Computed values

r2SCAN molecular dynamics gives the recoil ejection of S from the surface of clean Mo(100) surface after addition of 7.6 S/nm² (5.938 eV S recoil perpendicular to and away from the surface, outermost site, 5 S–Mo surface bonds, cell area 0.79 nm², 0 K, one run) a local moment μ_S (within atomic spheres, t = 9 fs) of 0.00 μB, a local moment μ_S (within atomic spheres, t = 19.42 fs) of 0.00 μB, a local moment μ_S (within atomic spheres, t = 32.62 fs) of 0.00 μB, a local moment μ_S (within atomic spheres, t = 47.56 fs) of 0.75 μB, a local moment μ_S (within atomic spheres, t = 71.45 fs) of 0.87 μB and a local moment μ_S (within atomic spheres, t = 101.17 fs) of 0.94 μB.